compound & system & theory & remark & log10 of the equilibrium fractional coverage by the intact molecule, ignoring reactions (250 °C) \\
\hline
pristine W(110) & HfCl4 adsorbed on a full inhibitor layer of aniline (bound by aniline → C6H6N* + ½ H2; 2.7 per nm²), less one molecule per cell,, A = 1.48 nm², P = 10 Pa & transition-state theory on optB88-vdW//r2SCAN+rVV10 & not checked against measurements; with estimated vibrations & 0.0 \\